Calculated properties

According to G0W0@ωB97X-D3(BJ)//ωB97X-D3(BJ), gaseous Ir(iPr-amd)(CO)2 (name: dicarbonyl(N,N'-diisopropylacetamidinato)iridium) (remark: not checked against measurements) has an IE of occupied level 37, numbered from the top with degenerate levels merged of 34.0 eV.